Calculated properties

With DFT-PBEsol, we obtain for H_i[0] in NaAlSi (P4/nmm) (under +0.75% of biaxial strain in the (001) plane, 24-atom cell) a maximum host-atom displacement Δr_max of 0.289 angstrom.
Calculations on the (100) surface of Al2SeS (Pmn21) (3.7 Å film) with DFT-PBE yield an ionization energy of 5.62 eV.
With AM05, we obtain for the (11-20) surface of Li3LaCSe (P3m1) (6.1 Å film) an electron affinity (EA) of 1.82 eV.
With PBEsol+D3(BJ), we obtain for S_P in P (Cmce) (1 in 24) (remark: doubtful: it includes the strain energy of another functional's geometry) a ΔE_sub of 0.45 eV.
Calculations on a sheet of Au2WS4 (P-42m) (1 layer) with PBE+D3(BJ) yield a cleaving energy of 0.36 J/m².
With PET-OMAD-S (machine-learned potential), we obtain for In3GaAl2P6 (P1) a formation energy per atom of -0.35 eV per atom.
In experiments on bulk Ga2Se3 (β, Cc), the band gap is 1.98 eV (300 K, electrical). Calculations on the (010) surface of monoclinic Ga2Se3 (6.0 Å film) with HSE06@PBE yield a calculated E_g (direct) of 2.482 eV.
With DFT-PBE, we obtain for B2PN (Cm) a volume of 8.7 A^3/atom.